First-principles data

TaLiO₃ (R3c), LiNbO3-type structure, in uniaxial strain normal to (10-10), lateral lattice held | RPBE | σ_true (tension, ε = 1.2%): 2.23 GPa | σ_true (tension, ε = 3%): 4.95 GPa | σ_true (tension, ε = 4.5%): 6.43 GPa | σ_true (tension, ε = 5.2%): 6.68 GPa | σ_true (tension, ε = 5.6%): 6.78 GPa | σ_true (tension, ε = 6%): 6.82 GPa
monoclinic HfO₂ (P2₁/c), Coᵢ, net spin 0 μB at charge -1 and 1 μB at charge -2 | r²SCAN (remark: one charge is never the lowest (negative U); one charge would lose its carrier to a band) | mass-weighted displacement ΔQ between charge states -1 and -2: 6.94 amu^½ Å | maximum ionic displacement between the -1 and -2 charge states: 0.88 Å
O interstitial in an amorphous Ga-Zn mixed oxide (Ga:Zn = 5:1 by moles of metal), at a site where it rests at charge 0 as a peroxide ion, with O bonded to Ga at 1.89 Å, and O bonded to Ga at 1.93 Å, Ga at 1.96 Å | DD-PBE0 (remark: a learned potential made the glass; not checked against measurements, and a related check on crystals missed; one site in one model) | transition level ε(-2/0) measured down from the CBM: 1.86 eV | transition level ε(-2/0) measured from the VBM: 2.78 eV
the aqueous half-reaction [Cu(OH)2(H2O)3] + H⁺ + e⁻ ⇌ [Cu(OH)(H2O)] + 3 H2O | ωB97M-V/SMD//B3LYP-D4 with 12 explicit outer waters (remark: the method's mean absolute error on like measurements is 0.19 V) | standard reduction potential on the SHE scale: 0.56 V